First-principles data

monoclinic Ga2O3, interstitial fluorine (F_i), charge state -1 by hybrid DFT (HSE06) => d(F–Ga) for the 2 closest Ga atoms 1.94 Å, force constant k of the F–Ga stretch (2 nearest Ga atoms) 5.9 eV/Å², nearest-neighbor F–O distance 2.26 Å, spring constant for stretching between fluorine and the closest oxygen atom 6.8 eV/Å², fluorine–oxygen separation for the 2nd to 3rd closest neighbouring oxygen atoms 2.34 Å, bond-stretching force constant between fluorine and each of its 2nd to 3rd closest oxygen atoms 6.2 eV/Å²
cubic GaP, phosphorus-site fluorine (F_P), charge state 0, optimized geometry with off-center F, similar to an interstitial-vacancy complex by hybrid DFT (HSE06) => distance r(F–Ga) to the 2 nearest Ga atoms adjacent to F or to its site before relaxation 2.02 Å, F–Ga bond-stretching force constant k (2 closest Ga among the neighbours of F and of its original site) 2.5 eV/Å², d(F–Ga) for the 3rd–4th closest Ga atoms among the neighbours of F and of its original site 2.93 Å, k_stretch(F–Ga) for the 3rd–4th closest Ga to F among those adjacent to it or to its initial site 0.1 eV/Å²
zinc-blende GaAs (F-43m), arsenic-site fluorine (F_As), defect charge +2, F relaxes away from the ideal site by DFT (r2SCAN) => distance r(F–Ga) to the 2 nearest Ga atoms adjacent to F or to its site before relaxation 2.06 Å, F–Ga bond-stretching force constant k (2 closest Ga among the neighbours of F and of its original site) 1.7 eV/Å², d(F–Ga) for the 3rd–4th closest Ga atoms among the neighbours of F and of its original site 3.47 Å, k_stretch(F–Ga) for the 3rd–4th closest Ga to F among those adjacent to it or to its initial site -0.4 eV/Å²
α-GaN, nitrogen-site fluorine (F_N), charge state 0, optimized geometry with off-center F, similar to an interstitial-vacancy complex by DFT-PBEsol => interatomic distance between F and the closest of the gallium atoms neighboring it or its unrelaxed position 1.93 Å, stretching constant k(F–Ga) for the nearest Ga among atoms neighboring F or its starting site 6.1 eV/Å², interatomic distance from F to its 2nd nearest Ga among the neighbours of F and of its original site 2.03 Å, F–Ga bond-stretching force constant k (2nd closest Ga among the neighbours of F and of its original site) 3.2 eV/Å², 3rd shortest F–Ga distance, counting neighbors of F and of its unrelaxed position 2.14 Å, F–Ga stretching force constant for the 3rd nearest Ga among the neighbors of F and of its initial site 1.9 eV/Å²